Calculated properties

Task: estimate the HSE result for Sn on Mg's site in MgZnSe2 (P-4m2) (an ordered alloy).
Answer: PL band width W(300 K) for hole capture by the +1 state 0.43 eV

Task: estimate the r2SCAN-D4//ωB97X-D3(BJ) result for LaCl3⁻ formation by DEA to LaCl3·THF with loss of THF in the gas phase (thf: tetrahydrofuran) (remark: not checked against measurements).
Answer: 0 K thermochemical limit for the reaction -0.18 eV

Q: What does ωB97M-V/SMD//B3LYP-D4 with no outer waters give for the aqueous conversion of [Ge(C7H5O3)(OH)3(H2O)] (trigonal bipyramidal, singlet, ligand bound by 1 carboxyl O, protonated at phenolic O) to [Ge(C7H4O3)(OH)2(H2O)] (trigonal bipyramidal, singlet, ligand bound by 1 carboxyl O and 1 phenolic O) (balanced by liquid water; ligand, in any protonation state: salicylate) (remark: not checked against measurements)?
A: The Gibbs energy change under standard-state conditions at 25 °C is -3.9 kJ/mol.

Q: What does rev-vdW-DF2 give for Cl loss from adsorbed CoCl2 to give CoCl* and Cl* on Al/Co-terminated CoAl(110) with 14.3 atoms/nm² of predeposited Al (simulation cell of 0.91 nm² in the surface plane) (remark: this method missed its lab check on clean surfaces' barriers; the surface itself rearranges; an adsorbed state may be short-lived)?
A: The reverse barrier height, Eb,rev, from products at infinite separation on the surface is 0.31 eV.

Q: What does HISS + transition-state theory with r2SCAN prefactors give for H_i in a-InGaSnZnO (In:Ga:Sn:Zn = 2:1:1:2) (N = 145 atoms, sample 2) (remark: a learned potential made the glass; the activation energy is too high, to judge by measurements on In-Ga-Zn oxides)?
A: The lg(D / cm² s⁻¹) at 100 °C for q = +1 is -19.1, the lg(D / cm² s⁻¹) at 200 °C for q = +1 is -15.3, the lg(D / cm² s⁻¹) at 300 °C for q = +1 is -12.9 and the lg(D / cm² s⁻¹) at 400 °C for q = +1 is -11.2.

Task: estimate the r2SCAN+rVV10 result for rock salt Al0.67Sc0.33N with Zn on 4.17% of the cation sites and Hf on 4.17% of the cation sites (stress-free, one quasi-random Al28Sc16Hf2Zn2N48 cell) (remark: not checked against measurements).
Answer: cell length a 4.249 Å

Q: What does r²SCAN give for the nitrogen-zinc pair (N_O–Zn_Ga) in β-gallium(III) oxide (most stable geometry for each charge state) (remark: the pair may not be bound; the supercell may bias an open shell's anisotropy; not checked against measurements)?
A: The rate of change of the formation energy with equibiaxial tensile strain in (001), charge -1, Fermi level at the top of the valence band is -129 meV/% and the first derivative of the defect formation energy with respect to tensile strain, [100] uniaxial stress, q = -1, Fermi level pinned at the top of the valence band is -28 meV/%.

Task: estimate the ωB97M-V/SMD//B3LYP-D4 result for Si-N bond breaking by acid hydrolysis (H3O⁺, aqueous) in the SiF3-N(CH3)2 cluster model of SiCN (associative pathway, 3 additional explicit waters, etchant concentration 1 mol/L) (remark: this method missed its lab check; the change with temperature is unreliable; ωB97M-V's Si-N barriers are far below those from measured etch rates).
Answer: Gibbs free energy barrier at 80 °C (largest rise from the reactants or any preceding minimum, including off-path minima) 59.1 kJ/mol, lg(k/s⁻¹) per bond from Eyring theory at 80 °C and c(etchant) = 1 mol/L 4.1, Gibbs free energy barrier at 160 °C (largest rise from the reactants or any preceding minimum, including off-path minima) 71.2 kJ/mol and lg(k/s⁻¹) per bond from Eyring theory at 160 °C and c(etchant) = 1 mol/L 4.4

Task: estimate the r2SCAN+rVV10 result for a niobium atom occupying a germanium lattice site (Nb_Ge) in cristobalite-like germanium diselenide (#122) (remark: the spin is unsure).
Answer: unpaired electron number in the q = +1 state 0.0, unpaired electron number in the q = 0 state 1, unpaired electron number in the q = -2 state 1, local magnetic moment on the Nb atom in charge state 0, within its PAW sphere 0.63 μB and local magnetic moment on the Nb atom in charge state -2, within its PAW sphere 0.63 μB

Task: estimate the HSE result for a substitutional chromium impurity (Cr_Ge) in diamond-cubic germanium (#227) (at the measured lattice, charge -1, spin 3/2, about C3v symmetry, nucleus: Ge with 4 Ge at 2.45 to 2.46 Å, 3.97 Å from the atom with the most spin, mean of 6 alike) (remark: may be spin-contaminated; sensitive to the k-mesh; the isotropic part lacks core polarization).
Answer: a_iso(⁷³Ge) -1.48 MHz and ⁷³Ge dipolar hyperfine constant T (A∥ = a_iso + 2T) 0.32 MHz

Q: What does r2SCAN+rVV10 give for a threefold-coordinated Si atom with one dangling bond and three C neighbours, near the interface between SiO2 and 4H-SiC(11-20) (0.8 Å into the 4H-SiC from interface 1, total charge 0, reaction: Si-H + H′2 → Si-H′ + HH′) (remark: one path at one site in one model; an end point may not be fully relaxed; the path dips below its end; the products have a lower arrangement; the same calculation in HSE06 missed its lab check)?
A: The energy of the reaction end point, taking the isolated charge-neutral passivated site plus H2(g) as zero is 0.06 eV.

Q: What does harmonic transition-state theory on optB88-vdW//rev-vdW-DF2 give for the reaction TiCpCl2* → TiCpCl* + Cl* on Si/Ti-terminated Ti5Si3(0001) (remark: the same calculation in rev-vdW-DF2 missed its lab check on barriers; the program warned about an electronic state)?
A: The log10 of the reverse rate constant in s⁻¹ at 300 °C, per site at unit coverages is 4.9.

Task: estimate the LAK on r2SCAN geometries result for an O atom (neighbours Ga at 1.84 Å (which has 3 O), Zn at 1.94 Å (4 O), In at 2.08 Å (5 O); 2.92 Å from the defect) at an O vacancy holding one H (charge 0; as H on metal; the missing O was bonded to 2 Ga and 1 Zn; nearest metals Ga at 1.7 Å, Zn at 2.0 Å, Ga at 2.3 Å, Zn at 3.2 Å and Ga at 3.3 Å) in amorphous mixed oxide of indium, gallium and zinc in the atomic proportions 1:3:6 (remark: a learned potential made the glass; this form is never the stable one in HSE06).
Answer: s-channel spin population in the atom's projector augmented-wave sphere 0.004 electrons and p-electron spin moment of the atom within its PAW sphere 0.088 electrons

Task: estimate the RPBE on r2SCAN+rVV10 geometries result for (111)-oriented polar orthorhombic HfO2 (space group Pca2_1) between short-circuited (0001)-oriented ruthenium electrodes (6 cation planes thick, hcp Ru strained to fit the film, abrupt single-domain model, polarization counted from cubic fluorite, with 1/2 H added for each outermost cation at its top interface, polarized away from the top interface) (remark: the same calculation in HSE06 missed its lab check).
Answer: n-type SBH (polarization away from the interface) 2.10 eV, n-type SBH (polarization into the interface) 2.16 eV, Φp (P pointing away from the interface) 2.44 eV and hole barrier Φh at the interface with positive bound polarization charge 2.38 eV

Q: What does r2SCAN+rVV10//rev-vdW-DF2 give for SiH3/PtSi(011) (b < a < c setting, Si-terminated) with 15.8 Si/nm² preadsorbed (simulation cell of 1.58 nm² in the surface plane) (remark: the same calculation in rev-vdW-DF2 missed its lab check on clean surfaces; the surface itself rearranges; the layer rearranges into a lower form than its reference; the search may have missed a lower arrangement of the layer)?
A: The ΔE_form (ref. SiH4(g) and H2(g)) is -0.84 eV and the change in E_ads with respect to the pristine surface (positive = less strongly bound) is 0.20 eV.

Q: What does ωB97M-V/C-PCM//B3LYP-D4 give for aqueous Si-N acid hydrolysis of SiF3-N(SiH3)2 (SiN cluster model) with H3O⁺ (associative pathway, 2 additional explicit waters, etchant concentration 1 mol/L) (remark: this method missed its lab check)?
A: The free energy of the pre-reaction complex with respect to the isolated reactants at 25 °C is 42.1 kJ/mol, the first transition-state free energy referenced to the reactants at infinite separation (silicon–oxygen bond formation, 25 °C) is 73.6 kJ/mol, the Gibbs free energy at 25 °C of adduct intermediate Int1 referenced to the infinitely separated reactants is 78.2 kJ/mol, the Gibbs energy ΔG of transition state 2 (transfer of hydrogen) relative to the infinitely separated reactants at 25 °C is 82.4 kJ/mol, the Gibbs free energy of the second intermediate (adduct) relative to the separated reactants at 25 °C is 39.4 kJ/mol and the G_rel of the 3rd intermediate (adduct, T = 25 °C, zero at isolated reactants) is 45.7 kJ/mol.

Q: What does LAK on r2SCAN geometries give for a Ga atom (neighbours O at 1.80, 1.87, 1.87 and 1.88 Å; nearest metal In at 3.09 Å; 2.67 Å from the defect) at interstitial H (charge +1; as a hydroxyl; nearest metals In at 2.6 Å, Ga at 2.7 Å, In at 2.7 Å, In at 3.3 Å and In at 3.4 Å) in amorphous mixed oxide of indium, gallium and zinc in the atomic proportions 10:1:1 (remark: such values missed their lab check; a learned potential made the glass; includes a lasting rearrangement of the glass)?
A: The gallium-71 quadrupolar coupling C_Q is 23.6 MHz and the electric field gradient asymmetry parameter is 0.83.

Q: What does r2SCAN+rVV10 give for the reaction Si-H* + SbCl3 → Si-SbCl2* + HCl (ligand exchange on a hydrogen-ended surface) on H-terminated Si(100)-(2×1) with one H per dimer atom (1.18 nm² slab cell) (remark: not checked against measurements)?
A: The adsorption energy before reaction, E(adsorbed) − E(separated) is -0.41 eV, the reaction energy with both reactants and products at infinite separation is 0.09 eV, the reaction energy ΔE, separated reactants → adsorbed products (before desorption) is -0.01 eV and the E_des of the gaseous product is 0.10 eV.

Q: What does RPBE//rev-vdW-DF2 give for the reaction Mo(PhEt)2* → Mo(PhEt)* + PhEt* on Mo(321) precovered with 9.0 NH per nm² (1.67 nm² cell, PhEt: ethylbenzene) (remark: the saddle has no imaginary mode on a rigid slab; the layer rearranges into a higher form than its reference, and a lower one may exist; the search may have missed a lower arrangement of the layer; getting through the layer probably has a higher barrier)?
A: The transition-state energy relative to the gas-phase reactant is 2.79 eV.

Task: estimate the HSE result for the lanthanum-tantalum pair (La_Hf–Ta_Hf) in ordered Hf0.5Zr0.5O2 (#7) (polar orthorhombic phase, Hf and Zr in alternate (001) planes, charge +1, spin 1/2, about C1 symmetry, nucleus: La with 8 O at 2.29 to 2.96 Å, part of the defect, 2.32 Å from the atom with the most spin) (remark: a lower, rearranged state exists; the isotropic part lacks core polarization).
Answer: A_iso(¹³⁹La) 112 MHz and lanthanum-139 axial hyperfine parameter b (with A∥ = a + 2b) 47.7 MHz

Task: estimate the binary-encounter-Bethe (BEB) theory on Hartree-Fock orbitals with an ωB97M-V threshold result for gaseous BrO2 (name: bromine dioxide) (remark: not checked against measurements; its ionization threshold is unsure).
Answer: rate coefficient for ionization by electron impact (Maxwell–Boltzmann distribution, k_BT_e = 2 eV) 6.4e-17 m³/s

Task: estimate the rev-vdW-DF2 result for the reaction IrF6* → IrF5* + F* on Si-terminated IrSi(011) (axes b < a < c) precovered with 3.8 N(CH3)2 per nm² (simulation cell of 1.57 nm² in the surface plane) (remark: the layer rearranges into a higher form than its reference, and a lower one may exist).
Answer: Ir-F bond length in the transition state (breaking bond) 2.59 Å, absolute value of the transition-state imaginary frequency, frozen slab 81 cm⁻¹, net Bader charge of the adsorbate at the transition state -2.29 e and ZPE correction to the forward barrier 0.00 eV

Q: What does LAK on r2SCAN geometries give for Zn2SnO4 (P4122) doped to 3.1×10²¹ cm⁻³ with Mo on the Sn sublattice (25% of sites) (neutral dopants in a periodic supercell, undoped r2SCAN lattice parameters, without SOC) (remark: not checked against measurements)?
A: The total magnetization per dopant atom is 2 μB, the atom-resolved magnetic moment M(Mo) is 1.71 μB and the local magnetic moment on the neighbors of Mo is 0.08 μB.

Q: What does r2SCAN+rVV10 give for a KNbO3(001) thin-film capacitor (polar tetragonal P4mm phase) with VN(001) electrodes at zero bias (short circuit) (16 cation planes thick, ending in NbO2 below and KO above, rock-salt VN strained to fit the film, started as one domain, polarized away from the top interface, at the interface that the polarization points away from) (remark: not checked against measurements)?
A: The film–electrode spacing, measured from the outermost cations to the first electrode plane is 2.65 Å, the buckling Δz of the first electrode plane is 0.82 Å, the areal Bader charge density of the nearer half of the electrode is 2.84 e/nm², the ⟨q_Bader⟩ of the film's outermost O atoms is -1.07 e and the Δz_max of the film's O beyond its outermost cations is 0.50 Å.

Q: What does r²SCAN give for Al on Zn's site next to a vacancy of Zn in ZnTe (F-43m) (charge -1, Cs symmetry, local vibrational mode: the highest of 3, mainly a stretch of Te-Al)?
A: The harm. freq. is 326 cm⁻¹ and the harmonic frequency calculated in the 64-atom host supercell with one k-point is 327 cm⁻¹.

Q: What does RPBE//r2SCAN+rVV10 give for the etch step CH3Cl(g) → CH3 (on 1 Al and 2 Ru) + Cl (on 2 Ru) (CH3Cl breaking its C-Cl bond) on (110)-oriented RuAl with a clean surface (lateral cell area of 1.00 nm²) (remark: not checked against measurements; its electronic state is in doubt; r2SCAN+rVV10's magnetism here may be an artefact)?
A: The forward activation barrier starting from the adsorbed reactant is 0.74 eV, the transition state energy with respect to the separated reactants is 0.66 eV and the transition-state energy relative to the final state, ETS − EFS is 1.86 eV.

Q: What does GGA-PBEsol give for monoclinic (P21/c) HfO2 with La on 3.12% of the cation sites, Y on 3.12% of the cation sites and compensating vacancies on 1.56% of the O sites (stress-free, one quasi-random Hf30LaYO63 cell)?
A: The direction-averaged clamped-strain static permittivity is 18.7, the smallest eigenvalue of the static εr tensor at zero strain change is 15.7, the intermediate principal clamped static permittivity ε^S is 19.5 and the highest principal component of the static clamped-strain permittivity is 20.8.

Q: What does HSE06 ΔSCF on r2SCAN+rVV10 geometries give for an O atom (in C4H13HfN2O; bonded to H and Hf, and to Zr of the surface) of the adsorbed product of the step O-Hf(NMe2)3* + H2O → O-Hf(NMe2)2(OH)* + HNMe2 (earlier: Hf(NMe2)4 binds at O-H and loses NMe2 as HNMe2) on hydroxylated m-ZrO2(-111) slab with 4.5 bridge-bonded OH per nm² of surface (surface coverage 0.75 nm⁻²) (remark: its lab check passed, but had no case like this; the product may have lower forms)?
A: The O 1s BE (vs. E_vac of the adsorbate-free surface, one-point calibration to experiment) is 536.86 eV and the O 1s BE shift from the substrate signal is 2.23 eV.

Task: estimate the GGA-PBEsol result for B/F co-substituted anatase TiO2 with 1 B on the Ti sublattice and 1 F on the O sublattice per 16 f.u. (most stable configuration found, cell and ions fully relaxed, P1 symmetry, ideal anatase axes (a ≤ b), single-domain response at fixed strain, T = 0 K) (remark: the same calculation in r2SCAN+rVV10 missed its lab check; the cell is polar, so this may be a frozen ferroelectric's response).
Answer: differential permittivity along a averaged over fields from −1 to +1 MV/cm 58.7, polarization change ΔP along a under 1 MV/cm applied in the dielectrically stiffer sense 5.01 μC cm⁻², stored energy density ∫E dP from 0 to 1 MV/cm along a, in the stiffer sense 2.47 J/cm³, change in a-axis polarization from 0 to 1 MV/cm for the field polarity with the larger response 5.22 μC cm⁻² and stored energy density at 1 MV/cm along a (softer field polarity) 2.60 J/cm³

Task: estimate the r²SCAN result for an O atom (bonded to 4 Zn; 3.66 Å from the defect) at an O vacancy holding one H (charge +1; as H on metal; the missing O was bonded to 4 Zn; nearest metals Zn at 1.8 Å, Zn at 1.8 Å, Zn at 2.0 Å, Zn at 2.4 Å and Zn at 3.1 Å) in amorphous ternary oxide containing indium and zinc in a mole ratio of 1 to 2 (remark: not checked against measurements; a learned potential made the glass; without the cell's charged background, about 0.2 eV higher per unit of positive charge; with the core hole its sign may differ).
Answer: initial-state ΔBE(O 1s) vs. the O mean in the defect-free film 0.19 eV and initial-state ΔBE(O 1s) vs. the same atom without the defect 0.07 eV

Task: estimate the PW6B95-D3(BJ)//ωB97X-D3(BJ) result for the gas-phase ligand exchange PtH2(CH3)Cp + BH3 → PtH3Cp + BH2CH3 (remark: not checked against measurements; a lower saddle may exist; part of the path wasn't followed, so the barrier may be higher).
Answer: singlet TS enthalpy at 298 K with respect to the isolated reactants 56.6 kJ/mol

Task: estimate the DD-PBE0 on HSE06 geometries result for the germanium-hafnium pair (Ge_Si–Hf_Si) in alpha-quartz silica (charge -1, spin 1/2, about C1 symmetry, nucleus: O with 1 Si at 1.59 Å and 1 Ge at 1.81 Å, 1.81 Å from the atom with the most spin) (remark: a lower, rearranged state exists).
Answer: ¹⁷O isotropic hyperfine coupling constant -51.5 MHz, ¹⁷O dipolar hyperfine coupling T (A∥ = a_iso + 2T) -6.99 MHz, ¹⁷O CQ -5.42 MHz and net unpaired spin inside the atomic Voronoi polyhedron 0.043 electrons